First-principles data

Calculations on ScPt₆Zn intermetallic (P4/mmm, #123) with WC yield a density of electronic states g(E) within roughly 0.2 eV on either side of the Fermi level of 0.750 states/eV per atom.

Calculations on NbV₂Se₄Te₂ (P3m1, #156) with rev-vdW-DF2 yield a density of electronic states g(E) within roughly 0.2 eV on either side of the Fermi level of 0.772 states/eV per atom, a near-E_F spin polarization of -22.37 % and a maximum site-projected spin moment of 0.898 μ_B.

Calculations on zirconium titanium iron arsenide (Zr₂Ti₄FeAs₂) (Amm2, #38) with r²SCAN yield a density of electronic states g(E) within roughly 0.2 eV on either side of the Fermi level of 0.904 states/eV per atom.

Calculations on niobium molybdenum lead germanide (Nb₃Mo₃PbGe) (R3, #146) (+3% uniaxial strain along [0001], other dimensions held) with r²SCAN yield a density of electronic states g(E) within roughly 0.2 eV on either side of the Fermi level of 0.432 states/eV per atom, a strain energy per atom of 13.81 meV per atom and a σ (uniaxial, tension positive) of 8.357 GPa.

With GFN1-xTB (tight binding), we obtain for GeSi8C (R3m) (-4.5% uniaxial strain along [11-20], other dimensions held) a density of electronic states g(E) within roughly 0.2 eV on either side of the Fermi level of 0.082 states/eV per atom, a strain energy per atom of 17.87 meV per atom and a σ (uniaxial, tension positive) of -7.539 GPa.

With PBEsol, we obtain for Ta4Re (I4/m) (at 5 GPa) a density of electronic states g(E) within roughly 0.2 eV on either side of the Fermi level of 0.774 states/eV per atom.

Calculations on molybdenum aluminum oxide (MoAlO₂) (R3̄m, #166) (at 12 GPa) with HSE06 yield a density of electronic states g(E) within roughly 0.2 eV on either side of the Fermi level of 0.171 states/eV per atom and an avg. Fermi velocity v_F of 9.137 10⁵ m/s.

Calculations on Ni7Ag (Fm-3m) (on the lattice of Cu7Ag) with HSE06 (remark: doubtful: the cells may be in different spin or electronic states, so their differences needn't come from the stated change) yield a density of electronic states g(E) within roughly 0.2 eV on either side of the Fermi level of 0.443 states/eV per atom, a near-E_F spin polarization of -41.09 % and a maximum site-projected spin moment of 1.047 μ_B.

Calculations on Mo₂IrCu₂Pt₃ intermetallic (Pmm2, #25) with v2-sregTM yield a density of electronic states g(E) within roughly 0.2 eV on either side of the Fermi level of 0.883 states/eV per atom.

With PBEsol, we obtain for TiPt8 (I4/mmm) a density of electronic states g(E) within roughly 0.2 eV on either side of the Fermi level of 0.905 states/eV per atom.

Calculations on PtNb2S4Se2 (C2/m) (+2.4% biaxial strain in the (010) plane, other dimensions held) with GFN1-xTB (tight binding) yield a density of electronic states g(E) within roughly 0.2 eV on either side of the Fermi level of 0.310 states/eV per atom.

Calculations on molybdenum chromium gallium carbide (MoCrGaC) (P3̄m1, #164) with HISS yield a density of electronic states g(E) within roughly 0.2 eV on either side of the Fermi level of 0.328 states/eV per atom.

Calculations on GaBiSe₂Te (P3m1, #156) with LDA (VWN) yield a density of electronic states g(E) within roughly 0.2 eV on either side of the Fermi level of 0.095 states/eV per atom.

With HISS, we obtain for CoIn6 (P4/mmm) a density of electronic states g(E) within roughly 0.2 eV on either side of the Fermi level of 0.450 states/eV per atom.

Calculations on SiMnSe₄ (C2/m, #12) with rVV10 yield a density of electronic states g(E) within roughly 0.2 eV on either side of the Fermi level of 0.241 states/eV per atom, a near-E_F spin polarization of -9.53 %, a Hill-averaged shear modulus G_H of 20.76 GPa, a polycrystalline Young's modulus (Hill) of 53.26 GPa, a maximum site-projected spin moment of 2.846 μ_B and a Poisson's ratio ν_H in the Hill approximation of 0.283.

With MS-PBEl, we obtain for Ta2WSiC4 (P3m1) (+2.25% biaxial strain in the (0001) plane) a density of electronic states g(E) within roughly 0.2 eV on either side of the Fermi level of 0.498 states/eV per atom.